Relaxed structures from a DFT study of C2 adsorbed on Al/Co-terminated CoAl(110) precovered with 14.3 Al per nm²

They can include metastable forms and reference structures, such as a clean host or a free molecule. Learned potentials proposed many of the starting structures, and made any amorphous part.

A slab (Al45C2Co32), relaxed in rev-vdW-DF2 with the first 32 atoms held:
79
Lattice="9.8332 0 0 -3.2777 9.2708 0 0 0 22.5" pbc="T T F"
Al 0 0 6
Co 2.458 0 6
Al 4.917 0 6
Co 7.375 0 6
Co -0.819 2.318 6
Al 1.639 2.318 6
Co 4.097 2.318 6
Al 6.555 2.318 6
Al -1.639 4.635 6
Co 0.819 4.635 6
Al 3.278 4.635 6
Co 5.736 4.635 6
Co -2.458 6.953 6
Al 0 6.953 6
Co 2.458 6.953 6
Al 4.917 6.953 6
Co 0.819 1.159 8.007
Al 3.278 1.159 8.007
Co 5.736 1.159 8.007
Al 8.194 1.159 8.007
Al 0 3.477 8.007
Co 2.458 3.477 8.007
Al 4.917 3.477 8.007
Co 7.375 3.477 8.007
Co -0.819 5.794 8.007
Al 1.639 5.794 8.007
Co 4.097 5.794 8.007
Al 6.555 5.794 8.007
Al -1.639 8.112 8.007
Co 0.819 8.112 8.007
Al 3.278 8.112 8.007
Co 5.736 8.112 8.007
Al 0.01 0 10.006
Co -0.816 2.324 9.996
Al 1.644 2.323 10.034
Co 4.093 2.321 10.017
Al 6.554 2.329 10.008
Al -1.64 4.641 10.033
Co 0.818 4.637 10.021
Al 3.275 4.629 10.034
Co 5.737 4.638 10.014
Co 2.454 6.947 9.996
Al 4.92 6.943 10.006
Co -2.454 6.95 10.018
Al -0.006 6.952 10.033
Co -0.822 9.268 10.014
Al 1.628 9.268 10.008
Co 4.099 9.27 9.97
Al 8.19 1.148 11.95
Al 3.259 1.154 12.025
Co 5.717 1.173 12.005
Al -0.019 3.464 12.005
Al 4.915 3.496 12.025
Al 1.644 5.817 12.005
Al 3.287 8.12 11.95
Co 5.752 8.101 12.014
Co 0.82 1.148 12.054
Co 7.361 3.485 12.074
Co -0.802 5.782 12.124
Co 4.108 5.798 12.054
Al 6.574 5.803 12.053
Al -1.64 8.092 12.053
Co 0.807 8.123 12.074
Co 2.45 3.483 12.158
Al 9.656 0.044 14.001
Al 6.723 2.121 14.002
Al 4.816 7.106 14.001
Al 1.881 9.178 14.002
Al 1.395 2.435 14.125
Al -1.543 4.568 14.136
Al 3.086 4.826 14.125
Al 0.096 6.885 14.136
Al 4.071 2.337 14.563
Al 2.456 0.027 14.694
Al 5.709 4.629 14.694
C 7.834 0.554 15.063
C 3.728 8.653 15.063
Al 8.884 2.153 15.573
Al 2.571 7.131 15.574

A slab (Al45C2Co32), relaxed in rev-vdW-DF2 with the first 32 atoms held:
79
Lattice="9.8332 0 0 -3.2777 9.2708 0 0 0 22.5" pbc="T T F"
Al 0 0 6
Co 2.458 0 6
Al 4.917 0 6
Co 7.375 0 6
Co -0.819 2.318 6
Al 1.639 2.318 6
Co 4.097 2.318 6
Al 6.555 2.318 6
Al -1.639 4.635 6
Co 0.819 4.635 6
Al 3.278 4.635 6
Co 5.736 4.635 6
Co -2.458 6.953 6
Al 0 6.953 6
Co 2.458 6.953 6
Al 4.917 6.953 6
Co 0.819 1.159 8.007
Al 3.278 1.159 8.007
Co 5.736 1.159 8.007
Al 8.194 1.159 8.007
Al 0 3.477 8.007
Co 2.458 3.477 8.007
Al 4.917 3.477 8.007
Co 7.375 3.477 8.007
Co -0.819 5.794 8.007
Al 1.639 5.794 8.007
Co 4.097 5.794 8.007
Al 6.555 5.794 8.007
Al -1.639 8.112 8.007
Co 0.819 8.112 8.007
Al 3.278 8.112 8.007
Co 5.736 8.112 8.007
Al 0.002 0.002 10.019
Al 1.634 2.319 10.009
Co 4.087 2.304 9.989
Al 6.561 2.325 10.028
Co 9.004 2.322 10.01
Co 0.814 4.645 10.008
Al 3.283 4.643 10.028
Co 5.737 4.637 10.007
Al 8.184 4.634 10.029
Co 2.466 6.945 10.01
Al 4.918 6.943 10.029
Co -2.452 6.963 9.998
Al 0.001 6.955 10.019
Co -0.82 9.27 10.011
Al 1.641 9.267 10.009
Co 4.108 9.268 10.008
Al 4.868 3.408 11.936
Co 5.75 1.135 12.029
Co 0.817 1.172 12.039
Al 3.272 1.151 12.033
Al 8.196 1.174 12.02
Al -0.023 3.483 11.983
Co 2.431 3.482 12.029
Al 1.652 5.801 12.02
Al 6.6 5.857 11.977
Al -1.639 8.112 12.043
Co 0.832 8.114 12.039
Al 3.292 8.093 11.983
Co -0.803 5.791 12.067
Co 5.727 8.127 12.067
Co 7.303 3.542 12.194
Co 4.183 5.749 12.194
Al 1.5 2.447 14.014
Al 0.004 6.918 14.019
Al 1.807 9.184 14.014
Al 6.521 9.263 14.019
Al 6.662 2.062 14.09
Al -1.369 4.587 14.139
Al 3.001 4.651 14.09
Al 4.78 7.191 14.139
Al 5.643 4.504 14.198
Al 2.493 0.05 14.729
Al 4.086 2.302 14.715
Al 9.002 2.183 15.147
Al 2.335 6.897 15.147
C 7.133 5.512 15.295
C 6.097 6.245 15.296

A slab (Al45C2Co32), relaxed in rev-vdW-DF2 with the first 32 atoms held:
79
Lattice="9.8332 0 0 -3.2777 9.2708 0 0 0 22.5" pbc="T T F"
Al 0 0 6
Co 2.458 0 6
Al 4.917 0 6
Co 7.375 0 6
Co -0.819 2.318 6
Al 1.639 2.318 6
Co 4.097 2.318 6
Al 6.555 2.318 6
Al -1.639 4.635 6
Co 0.819 4.635 6
Al 3.278 4.635 6
Co 5.736 4.635 6
Co -2.458 6.953 6
Al 0 6.953 6
Co 2.458 6.953 6
Al 4.917 6.953 6
Co 0.819 1.159 8.007
Al 3.278 1.159 8.007
Co 5.736 1.159 8.007
Al 8.194 1.159 8.007
Al 0 3.477 8.007
Co 2.458 3.477 8.007
Al 4.917 3.477 8.007
Co 7.375 3.477 8.007
Co -0.819 5.794 8.007
Al 1.639 5.794 8.007
Co 4.097 5.794 8.007
Al 6.555 5.794 8.007
Al -1.639 8.112 8.007
Co 0.819 8.112 8.007
Al 3.278 8.112 8.007
Co 5.736 8.112 8.007
Al 0.008 0.009 10.016
Co 2.452 0.008 10.004
Co 7.384 0 9.993
Co -0.818 2.325 10.024
Al 1.637 2.319 10.034
Co 4.096 2.315 10.018
Al 6.561 2.325 10.033
Co 0.812 4.63 10.012
Al 3.274 4.627 10.019
Co 5.734 4.629 10.021
Al 8.188 4.631 10.032
Co 2.463 6.947 9.996
Al 4.921 6.948 10.006
Co -2.456 6.958 10
Al -0.002 6.957 9.991
Al 1.637 9.267 10.001
Co 5.744 1.105 12.015
Al 3.276 1.155 12.034
Al 8.2 1.154 11.998
Al 4.914 3.445 12.031
Co -0.786 5.84 12.027
Al 1.643 5.805 11.999
Co 4.107 5.786 12.044
Al 6.592 5.805 11.997
Al -1.66 8.11 12.03
Co 0.79 8.104 11.991
Al 3.292 8.089 11.993
Co 5.747 8.109 12.023
Co 0.836 1.157 12.099
Al -0.028 3.502 12.051
Co 2.446 3.488 12.079
Co 7.352 3.495 12.156
Al 5.032 6.879 13.953
Al 1.71 9.138 13.989
Al 9.65 0.061 14.08
Al 6.639 1.945 14.061
Al 1.479 2.513 14.095
Al 3.137 4.714 14.066
Al -1.538 4.914 14.078
Al 0.062 6.984 14.056
Al 5.812 4.412 14.568
Al 2.408 0.092 14.654
Al 4.063 2.279 14.66
Al 8.889 2.603 15.008
Al 2.431 6.868 15.328
C 5.212 8.409 15.401
C 4.125 7.8 15.675

A slab (Al45C2Co32), relaxed in rev-vdW-DF2 with the first 32 atoms held:
79
Lattice="9.8332 0 0 -3.2777 9.2708 0 0 0 22.5" pbc="T T F"
Al 0 0 6
Co 2.458 0 6
Al 4.917 0 6
Co 7.375 0 6
Co -0.819 2.318 6
Al 1.639 2.318 6
Co 4.097 2.318 6
Al 6.555 2.318 6
Al -1.639 4.635 6
Co 0.819 4.635 6
Al 3.278 4.635 6
Co 5.736 4.635 6
Co -2.458 6.953 6
Al 0 6.953 6
Co 2.458 6.953 6
Al 4.917 6.953 6
Co 0.819 1.159 8.007
Al 3.278 1.159 8.007
Co 5.736 1.159 8.007
Al 8.194 1.159 8.007
Al 0 3.477 8.007
Co 2.458 3.477 8.007
Al 4.917 3.477 8.007
Co 7.375 3.477 8.007
Co -0.819 5.794 8.007
Al 1.639 5.794 8.007
Co 4.097 5.794 8.007
Al 6.555 5.794 8.007
Al -1.639 8.112 8.007
Co 0.819 8.112 8.007
Al 3.278 8.112 8.007
Co 5.736 8.112 8.007
Al 0.011 0.009 10.023
Co 2.459 0.004 10.02
Co 7.382 0.005 9.988
Co -0.82 2.321 10.017
Al 1.631 2.313 10.03
Co 4.097 2.311 10.02
Al 6.554 2.32 10.03
Co 0.813 4.637 10.012
Al 3.273 4.627 9.999
Co 5.733 4.63 10.009
Al 8.193 4.637 10.02
Co 2.453 6.946 9.995
Al 4.923 6.949 9.993
Co -2.451 6.96 10.003
Al 0.003 6.964 10.019
Al 1.636 9.268 10.022
Al 3.295 8.095 11.945
Al 8.202 1.147 11.996
Al 3.277 1.167 12.034
Al -0.019 3.49 12.037
Co 2.448 3.499 12.022
Al 4.925 3.463 12.037
Co -0.805 5.824 12.042
Al 1.632 5.808 12.034
Co 4.097 5.777 11.997
Al 6.577 5.803 12.001
Al -1.663 8.102 12.041
Co 5.74 8.095 12.018
Co 5.739 1.131 12.078
Co 0.833 1.154 12.124
Co 7.365 3.498 12.08
Co 0.816 8.124 12.089
Al 4.909 6.85 13.937
Al 6.72 2.124 14.037
Al 3.221 4.651 14.007
Al 1.57 2.539 14.058
Al -1.556 4.755 14.05
Al -0.041 6.938 14.088
Al 1.888 9.102 14.085
Al 6.277 9.241 14.114
Al 2.392 0.08 14.563
Al 4.159 2.217 14.673
Al 5.784 4.502 14.781
Al -0.786 2.487 15.064
C 3.498 8.099 15.238
C 4.75 8.464 15.196
Al 2.184 6.593 15.355

A slab (Al45C2Co32), relaxed in rev-vdW-DF2 with the first 32 atoms held:
79
Lattice="9.8332 0 0 -3.2777 9.2708 0 0 0 22.5" pbc="T T F"
Al 0 0 6
Co 2.458 0 6
Al 4.917 0 6
Co 7.375 0 6
Co -0.819 2.318 6
Al 1.639 2.318 6
Co 4.097 2.318 6
Al 6.555 2.318 6
Al -1.639 4.635 6
Co 0.819 4.635 6
Al 3.278 4.635 6
Co 5.736 4.635 6
Co -2.458 6.953 6
Al 0 6.953 6
Co 2.458 6.953 6
Al 4.917 6.953 6
Co 0.819 1.159 8.007
Al 3.278 1.159 8.007
Co 5.736 1.159 8.007
Al 8.194 1.159 8.007
Al 0 3.477 8.007
Co 2.458 3.477 8.007
Al 4.917 3.477 8.007
Co 7.375 3.477 8.007
Co -0.819 5.794 8.007
Al 1.639 5.794 8.007
Co 4.097 5.794 8.007
Al 6.555 5.794 8.007
Al -1.639 8.112 8.007
Co 0.819 8.112 8.007
Al 3.278 8.112 8.007
Co 5.736 8.112 8.007
Co 2.457 0 10.002
Co -0.811 2.329 9.992
Al 1.644 2.327 10.031
Co 4.095 2.319 10.005
Al 6.554 2.315 10.007
Al -1.632 4.643 10.031
Co 0.823 4.64 10.009
Al 3.282 4.637 10.05
Co 5.736 4.634 10.002
Co 2.456 6.95 10.005
Al 4.915 6.939 10.033
Co -2.457 6.952 10.005
Al 0 6.958 10.05
Al 1.626 9.264 10.032
Co 4.089 9.259 9.975
Al 6.554 9.268 10.007
Al 8.184 1.144 11.93
Co 0.799 1.154 12.045
Al 3.264 1.158 11.992
Al 0.007 3.487 12.013
Al 4.917 3.486 11.986
Co 7.377 3.456 12.045
Al 1.643 5.8 11.972
Al 6.559 5.781 11.992
Al -1.63 8.116 11.986
Al 3.284 8.121 11.956
Co 5.709 1.18 12.052
Co 2.477 3.459 12.141
Co -0.842 5.805 12.141
Co 5.765 8.094 12.053
Co 4.128 5.795 12.184
Co 0.81 8.141 12.183
Al 9.673 0.123 14.03
Al 6.724 2.208 14.029
Al 1.502 2.346 14.102
Al -1.567 4.516 14.102
Al 4.638 7.232 14.146
Al 1.993 9.102 14.145
Al 2.789 4.911 14.223
Al 0.42 6.585 14.222
Al 4.103 2.355 14.511
Al 5.526 4.738 14.479
Al -2.428 6.972 14.512
Al -0.654 9.107 14.48
C 3.88 8.966 14.944
C 7.945 0.808 15.11
Al -0.776 2.38 15.508
